DFT results

wet chemical oxidation of the Si-Si bond of SiF<sub>3</sub>-SiH(SiH<sub>3</sub>)<sub>2</sub> (Si cluster model) with aqueous H<sub>2</sub>O<sub>2</sub>, explicit solvation by 3 extra waters, 1 molar etchant, oxidation in more than one elementary step | PBE0-D3(BJ)/SMD//B3LYP-D4 (remark: this method missed its lab check) | ΔG‡(25 °C, largest rise from reactants or any earlier minimum) 45.3 kJ mol⁻¹ | decadic logarithm of the Eyring–Polanyi rate per bond in s⁻¹ at 25 °C with etchant at 1 mol dm⁻³ 4.9
aqueous H<sub>2</sub>O<sub>2</sub>–F⁻ oxidation of the Si–H bond of Si(GeH<sub>3</sub>)<sub>3</sub>–H as a molecular model of SiGe, 3 more H2O in the explicit shell, preassociated etchant at 1 mol/L, alternative to the lowest route, oxidation via several elementary steps | PBE0-D3(BJ)/SMD//B3LYP-D4 (remark: this method missed its lab check) | ΔG‡(25 °C, largest rise from reactants or any earlier minimum) 117.2 kJ mol⁻¹
Si-N bond cleavage in SiF<sub>3</sub>-N(SiH<sub>3</sub>)<sub>2</sub> (silicon nitride cluster model) by H<sub>2</sub>O<sub>2</sub> in water, O-O bond of H<sub>2</sub>O<sub>2</sub> retained, +3 explicit H2O, 1 M etchant, associative route, 2nd alternative to the lowest route found | PBE0-D3(BJ)/SMD//B3LYP-D4 (remark: this method missed its lab check; ωB97M-V's Si-N barriers are far below those from measured etch rates) | ΔG‡(25 °C, largest rise from reactants or any earlier minimum) 56.4 kJ mol⁻¹
H<sub>3</sub>PO<sub>4</sub>-promoted Si–N hydrolysis of the silicon nitride model cluster Si(NH<sub>2</sub>)(OH)<sub>2</sub>-NHSiH<sub>3</sub> in water, 3 additional explicit water molecules, 1 M etchant, associative mechanism | ωB97M-V/SMD//B3LYP-D4 (remark: this method missed its lab check; another of the molecules may react from a side branch more easily; ωB97M-V's Si-N barriers are far below those from measured etch rates) | ΔG‡(25 °C, largest rise from reactants or any earlier minimum) 29.2 kJ mol⁻¹ | decadic logarithm of the Eyring–Polanyi rate per bond in s⁻¹ at 25 °C with etchant at 1 mol dm⁻³ 7.7